Computed values

We ran r²SCAN+rVV10 on the reaction [C5H9O2]* + Hf(NMe2)4 → NMe2* + [C5H9O2]Hf(NMe2)3* (Hf(NMe2)4 = tetrakis(dimethylamido)hafnium) at a full inhibitor layer of pivalic acid (bound by tBuCOOH → C5H9O2* + ½ H2; 3.4 per nm²) on bare Cu(111) (1.48 nm² cell) (remark: not checked against measurements; from a constrained structure, not a true saddle) and found that its transition-state energy referenced to the reactants at infinite separation is 1.28 eV and its surface reaction barrier starting from the adsorbed state is 1.90 eV. We ran optB88-vdW//r²SCAN+rVV10 on the reaction Mo(CO)6 → Mo(CO)5* + CO* at a full inhibitor layer of HCOOH (bound by HCOOH → CHO2* + ½ H2; 7.2 per nm²), less one molecule per cell, on Mo(110) (clean surface) (cell footprint 1.54 nm²) (remark: not checked against measurements; the inhibitors move aside, over an unknown barrier; the top may be a constrained point on the way into the layer) and found that its transition-state energy referenced to the reactants at infinite separation is 1.07 eV and its ΔE_TS, inhibited minus uninhibited surface, each at its best site is 5.39 eV. When the reaction Mo(CO)6 → MoC6O6(NH2)* (in which the surface's Si-N bond parts, with what it took from the surface in brackets) at a full inhibitor layer of CF3COOH (bound by CF3COOH + NH2* → C2O2F3* + NH3; 3.4 per nm²), less one molecule per cell, on amorphous Si3N4 surface with 4.3 NH2 nm⁻² and 4.3 NH nm⁻² (cell footprint 1.16 nm²) is calculated with rev-vdW-DF2//r²SCAN+rVV10 (remark: not checked against measurements; its edge-sharing tetrahedra may be unusually reactive; one patch of a glass that a learned potential made; the slab has a lower form), the transition-state energy referenced to the reactants at infinite separation is 1.68 eV, the surface reaction barrier starting from the adsorbed state is 2.20 eV, the ΔE_TS, inhibited minus uninhibited surface, each at its best site is 0.64 eV and the reaction energy to the adsorbed products, relative to the separated reactants is -0.01 eV. When the reaction Mg-O + H2O → Mg-OH + H-O of one molecule with one Mg-O bond in a-CaMgSi2O6 (minimum from a search over such bonds) is calculated with rev-vdW-DF2 on r²SCAN+rVV10 geometries (remark: barely checked against measurements; a learned potential made the glass; probably about 0.2 eV too low, to judge by coupled cluster on molecules; the search is unsure in glasses with a metal; the molecule may have easier ways to react; the attacked bond doesn't fully break; includes a lasting rearrangement of the glass), the energy of the transition state with respect to the separated reactants (free molecule and glass) is -0.90 eV. When the reaction HfCl4 → HfCl3* + Cl* at a full inhibitor layer of butyltrihydroxysilane (bound by Si(nBu)(OH)3 → SiC4H11O3* + ½ H2; 5.4 per nm²), less one molecule per cell, on bare W(110) (1.48 nm² cell) is calculated with optB88-vdW//r²SCAN+rVV10 (remark: not checked against measurements; the inhibitors move aside, over an unknown barrier; the reference layer relaxed to a lower form; the top may be a constrained point on the way into the layer), the transition-state energy referenced to the reactants at infinite separation is 1.98 eV and the ΔE_TS, inhibited minus uninhibited surface, each at its best site is 4.42 eV. We ran r²SCAN+rVV10 on the reaction Si-N + CH3OH → Si-OCH3 + H-N of one molecule with one Si-N bond in hydrogenated amorphous silicon nitride (SiN:H) with 20% H (modelled as Si44N62H26) (mean over 3 typical bonds) (remark: barely checked against measurements; the glass is a bond-switching model; probably about 0.2 eV too low, to judge by coupled cluster on molecules; many such bonds gave no path; at some sites the attacked bond doesn't fully break; a higher saddle may lie on the way; at some sites it includes a lasting rearrangement of the glass) and found that its energy of the transition state with respect to the separated reactants (free molecule and glass) is 2.75 eV. We ran rev-vdW-DF2//r²SCAN+rVV10 on the reaction [C5H5N]* + Ru(PhEt)(Et-chd) → [C5H5N]Ru(PhEt)* + Et-chd (Ru(PhEt)(Et-chd) = (1-ethyl-1,4-cyclohexadiene)(ethylbenzene)ruthenium) at a full inhibitor layer of pyridine (bound by pyridine → pyridine*; 2.5 per nm²) on Ru(0001) (clean surface) (cell footprint 1.57 nm²) (remark: not checked against measurements; from a constrained structure, not a true saddle) and found that its transition-state energy referenced to the reactants at infinite separation is 1.28 eV and its surface reaction barrier starting from the adsorbed state is 2.19 eV. We ran optB88-vdW//r²SCAN+rVV10 on the reaction Ru(EtCp)2 → C14H17Ru* + H* (by C-H scission, on the surface's metal atoms; Ru(EtCp)2 = bis(ethylcyclopentadienyl)ruthenium) at a full inhibitor layer of bis(dimethylamino)dimethylsilane (bound by SiMe2(NMe2)2 → SiC4H12N* + C2H6N*; 1.1 per nm²) on bare TiN(100) (1.78 nm² cell) (remark: not checked against measurements; from a constrained structure, not a true saddle) and found that its transition-state energy referenced to the reactants at infinite separation is 0.81 eV, its surface reaction barrier starting from the adsorbed state is 1.72 eV and its ΔE_TS, inhibited minus uninhibited surface, each at its best site is 0.59 eV. We ran optB88-vdW//r²SCAN+rVV10 on the reaction O-[C3H9Si]* + HfCl4 → O-HfCl3* + [C3H9Si]Cl at a full inhibitor layer of (dimethylamino)trimethylsilane (bound by SiMe3(NMe2) + H* → SiC3H9* + C2H7N; 2.5 per nm²) on amorphous Si2N2O with 1.7 NH2, 3.4 OH and 3.4 NH per nm² (1.18 nm² cell) (remark: not checked against measurements; its edge-sharing tetrahedra may be unusually reactive; one patch of a glass that a learned potential made; the slab has a lower form) and found that its transition-state energy referenced to the reactants at infinite separation is 1.36 eV, its surface reaction barrier starting from the adsorbed state is 1.92 eV, its reaction energy to the adsorbed products, relative to the separated reactants is 0.22 eV and its net reaction energy with reactants and products at infinite separation is 0.94 eV. We ran r²SCAN on r²SCAN+rVV10 geometries on the reaction La-O + NH3 → La-NH2 + H-O of one molecule with one La-O bond in a-LaAlO3 (average of 3 typical bonds) (remark: barely checked against measurements; a learned potential made the glass; probably about 0.2 eV too low, to judge by coupled cluster on molecules; the search is unsure in glasses with a metal; at some sites the attacked bond doesn't fully break; at some sites a higher saddle may lie on the way) and found that its energy of the transition state with respect to the separated reactants (free molecule and glass) is 2.14 eV. We ran r²SCAN on r²SCAN+rVV10 geometries on the reaction Si-C + H2O → Si-OH + H-C of one molecule with one Si-C bond in organosilicate glass (SiCOH) with 25% of the bridging O atoms replaced by CH2 (Si32C16O48H32 supercell) (a single typical 1.86 Å bond between the attacked Si (bound to 2 O, 2 C) and the leaving C (bound to 2 H, 2 Si, angles to the bond 108°, 110°, 118°)) (remark: barely checked against measurements; the glass is a bond-switching model; probably about 0.2 eV too low, to judge by coupled cluster on molecules) and found that its energy of the transition state with respect to the separated reactants (free molecule and glass) is 2.13 eV and its E_a (from the molecule's lowest state next to the bond) is 2.52 eV. When the reaction Si-O + HCl → Si-Cl + H-O of one molecule with one Si-O bond in a-SiO2 (for cleavage of one 1.62 Å bond selected for a low transition-state energy, where the attacked Si has 4 O neighbors and the departing O has 2 Si neighbors, with an Si–O–Si angle of 128°) is calculated with r²SCAN on r²SCAN+rVV10 geometries (remark: barely checked against measurements; a learned potential made the glass; probably about 0.2 eV too low, to judge by coupled cluster on molecules; the highest of 2 saddles; a higher saddle may lie on the way), the energy of the transition state with respect to the separated reactants (free molecule and glass) is 0.96 eV and the E_a (from the molecule's lowest state next to the bond) is 1.03 eV.